Computed values

Ba4SbAsO (space group Cmcm) by r2SCAN+rVV10 → As NQCC (absolute value) 37.4 MHz, highest As NQR frequency 20.2 MHz, V_zz at the O nucleus 4.45 ×10²¹ V/m², (V_xx − V_yy)/V_zz at the O site 0.01, O NQCC (absolute value) 2.75 MHz, highest O NQR frequency 0.826 MHz
Na6CoBr6Cl2 (space group R-3m, no. 166) by r2SCAN+U+rVV10 → Br NQCC (absolute value) 80.2 MHz, highest Br NQR frequency 40.2 MHz, V_zz at the Cl nucleus -0.054 ×10²¹ V/m², (V_xx − V_yy)/V_zz at the Cl site 0.00, Cl NQCC (absolute value) 0.107 MHz, highest Cl NQR frequency 0.053 MHz
PuPd2GeSi (space group I4mm) by DFT (r2SCAN) → Ge NQCC (absolute value) 19.4 MHz, highest Ge NQR frequency 3.21 MHz, V_zz at the Si nucleus 2.07 ×10²¹ V/m², (V_xx − V_yy)/V_zz at the Si site 0.25
TiAuGa (space group P63/mmc) by DFT (r2SCAN) → Ga NQCC (absolute value) 40.8 MHz, highest Ga NQR frequency 20.4 MHz
Li2NiRh2O6 (space group C2/m, no. 12) by r2SCAN+U → Ni NQCC (absolute value) 2.39 MHz, highest Ni NQR frequency 1.20 MHz, V_zz at the Rh nucleus -5.90 ×10²¹ V/m², (V_xx − V_yy)/V_zz at the Rh site 0.80
HfTiFe2Co2Al2 (space group P-4m2, no. 115) by DFT (r2SCAN) → Ti NQCC (absolute value) 0.655 MHz, highest Ti NQR frequency 0.140 MHz, V_zz at the Fe nucleus -0.31 ×10²¹ V/m², (V_xx − V_yy)/V_zz at the Fe site 0.76, V_zz at the Co nucleus -0.126 ×10²¹ V/m², (V_xx − V_yy)/V_zz at the Co site 0.05
RbLiOsBr6 (space group P312, no. 149) by r2SCAN+rVV10 → Li NQCC (absolute value) 0.016 MHz, highest Li NQR frequency 0.008 MHz, V_zz at the Br nucleus 38.2 ×10²¹ V/m², (V_xx − V_yy)/V_zz at the Br site 0.20, Br NQCC (absolute value) 285 MHz, highest Br NQR frequency 144 MHz
CsLiIn2Cl8 (space group R-3, no. 148) by r2SCAN+rVV10 → Li NQCC (absolute value) 0.0054 MHz, highest Li NQR frequency 0.0027 MHz, V_zz at the In nucleus 1.88 ×10²¹ V/m², (V_xx − V_yy)/V_zz at the In site 0.00, In NQCC (absolute value) 35.1 MHz, highest In NQR frequency 5.85 MHz
CsKGeBr4 (space group I4mm, no. 107) by r2SCAN+rVV10 → K NQCC (absolute value) 1.38 MHz, highest K NQR frequency 0.692 MHz, V_zz at the Ge nucleus -0.181 ×10²¹ V/m², (V_xx − V_yy)/V_zz at the Ge site 0.00, Ge NQCC (absolute value) 0.858 MHz, highest Ge NQR frequency 0.143 MHz
HfNiRu2B (space group P4/mmm, no. 123) by DFT (r2SCAN) → Ni NQCC (absolute value) 7.24 MHz, highest Ni NQR frequency 3.62 MHz, V_zz at the Ru nucleus 8.92 ×10²¹ V/m², (V_xx − V_yy)/V_zz at the Ru site 0.59, Ru NQCC (absolute value) 99.2 MHz, highest Ru NQR frequency 28.1 MHz
VCoRuIr (space group Pmmm) by DFT (r2SCAN) → Co NQCC (absolute value) 23.7 MHz, highest Co NQR frequency 4.57 MHz, V_zz at the Ru nucleus 4.57 ×10²¹ V/m², (V_xx − V_yy)/V_zz at the Ru site 0.50, Ru NQCC (absolute value) 50.8 MHz, highest Ru NQR frequency 14.6 MHz
BaNiPuS3 (space group Cmcm, no. 63) by DFT (r2SCAN) → Ni NQCC (absolute value) 10.9 MHz, highest Ni NQR frequency 5.77 MHz
RbLiAl2Cl8 (space group R-3, no. 148) by r2SCAN+rVV10 → Li NQCC (absolute value) 0.0083 MHz, highest Li NQR frequency 0.0041 MHz, V_zz at the Al nucleus 0.084 ×10²¹ V/m², (V_xx − V_yy)/V_zz at the Al site 0.00, Al NQCC (absolute value) 0.298 MHz, highest Al NQR frequency 0.089 MHz
SrSbO2Br (space group Cmcm) by DFT (r2SCAN) → Sb NQCC (absolute value) 373 MHz, highest Sb NQR frequency 111 MHz, V_zz at the O nucleus 6.29 ×10²¹ V/m², (V_xx − V_yy)/V_zz at the O site 0.72, O NQCC (absolute value) 3.89 MHz, highest O NQR frequency 1.08 MHz
TlCoSbCl6 (space group P312, no. 149) by r2SCAN+U+rVV10 → Cl NQCC (absolute value) 19.1 MHz, highest Cl NQR frequency 10.1 MHz
TaMnB2 (space group Pnma) by DFT (r2SCAN) → Mn NQCC (absolute value) 21.9 MHz, highest Mn NQR frequency 6.07 MHz
Mn2CoAu (space group P4/mmm, no. 123) by DFT (r2SCAN) → Co NQCC (absolute value) 28.6 MHz, highest Co NQR frequency 6.14 MHz
ZnSbF7 (space group Imma, no. 74) by DFT (r2SCAN) → Sb NQCC (absolute value) 170 MHz, highest Sb NQR frequency 50.7 MHz
La2BiNF (space group I-4m2, no. 119) by DFT (r2SCAN) → Bi NQCC (absolute value) 770 MHz, highest Bi NQR frequency 128 MHz, V_zz at the N nucleus 0.00 ×10²¹ V/m², V_zz at the F nucleus 1.56 ×10²¹ V/m², (V_xx − V_yy)/V_zz at the F site 0.00
Sc2CoAu (space group P4/mmm, no. 123) by DFT (r2SCAN) → Co NQCC (absolute value) 24.0 MHz, highest Co NQR frequency 5.15 MHz
BaSe2S (space group Cc) by r2SCAN+rVV10 → S NQCC (absolute value) 39.0 MHz, highest S NQR frequency 20.2 MHz
TiPdB (space group Cmcm) by DFT (r2SCAN) → Pd NQCC (absolute value) 153 MHz, highest Pd NQR frequency 45.8 MHz, V_zz at the B nucleus -0.35 ×10²¹ V/m², (V_xx − V_yy)/V_zz at the B site 0.11, B NQCC (absolute value) 0.340 MHz, highest B NQR frequency 0.170 MHz
Hf3RuAl3Si2 (space group P-62m) by DFT (r2SCAN) → Ru NQCC (absolute value) 12.4 MHz, highest Ru NQR frequency 3.72 MHz, V_zz at the Al nucleus -2.44 ×10²¹ V/m², (V_xx − V_yy)/V_zz at the Al site 0.57, Al NQCC (absolute value) 8.64 MHz, highest Al NQR frequency 2.45 MHz
SrRh(BO3)2 (space group R-3) by DFT (r2SCAN) → O NQCC (absolute value) 5.28 MHz, highest O NQR frequency 1.46 MHz
CrMoF6 (space group R-3, no. 148) by r2SCAN+U → Mo NQCC (absolute value) 0.421 MHz, highest Mo NQR frequency 0.126 MHz, V_zz at the F nucleus 12.0 ×10²¹ V/m², (V_xx − V_yy)/V_zz at the F site 0.29
NiCrAsO6 (space group P4_2nm, no. 102) by r2SCAN+U → Cr NQCC (absolute value) 25.1 MHz, highest Cr NQR frequency 12.6 MHz, V_zz at the As nucleus 2.33 ×10²¹ V/m², (V_xx − V_yy)/V_zz at the As site 0.61, As NQCC (absolute value) 17.5 MHz, highest As NQR frequency 9.29 MHz
Ag2MnAlSe4 (space group I-4, no. 82) by r2SCAN+rVV10 → Al NQCC (absolute value) 0.318 MHz, highest Al NQR frequency 0.095 MHz, V_zz at the Se nucleus 5.09 ×10²¹ V/m², (V_xx − V_yy)/V_zz at the Se site 0.27
Ba2CuF7 (space group C2/c, no. 15) by DFT (r2SCAN) → Cu NQCC (absolute value) 156 MHz, highest Cu NQR frequency 78.4 MHz
RbKTcF6 (space group P-31c) by DFT (r2SCAN) → K NQCC (absolute value) 4.75 MHz, highest K NQR frequency 2.37 MHz, V_zz at the Tc nucleus 1.40 ×10²¹ V/m², (V_xx − V_yy)/V_zz at the Tc site 0.00, Tc NQCC (absolute value) 4.36 MHz, highest Tc NQR frequency 0.727 MHz
Na6NiI8 (space group Fm-3m, no. 225) by r2SCAN+U+rVV10 → Ni NQCC (absolute value) 0.104 MHz, highest Ni NQR frequency 0.052 MHz
BaCa2Pt (space group Cmcm, no. 63) by DFT (r2SCAN) → Ca NQCC (absolute value) 1.08 MHz, highest Ca NQR frequency 0.230 MHz
K2LiAsBr6 (space group R-3, no. 148) by r2SCAN+rVV10 → Li NQCC (absolute value) 0.0089 MHz, highest Li NQR frequency 0.0045 MHz, V_zz at the As nucleus -0.059 ×10²¹ V/m², (V_xx − V_yy)/V_zz at the As site 0.00, As NQCC (absolute value) 0.445 MHz, highest As NQR frequency 0.222 MHz